Simulation summary

[r2SCAN+rVV10 shifted to the HSE06 gap] SrNaBr2Cl (Cmcm, #63): index of refraction along a at a wavelength of 589 nm = 1.80, n (E ∥ b, λ = 589 nm) = 1.77, refractive index nc at 589 nm = 1.80